Computed values

formula & symmetry & case & theory & specific surface energy [J/m^2] \\
\hline
trigonal Th₄OsCSb₂ & P-3m1, #164 & (10-13)-oriented surface & r²SCAN & 0.97 \\
monoclinic Bi₂MnTiO₆ & Pm, #6 & (101)-oriented surface & r²SCAN+U & 0.73 \\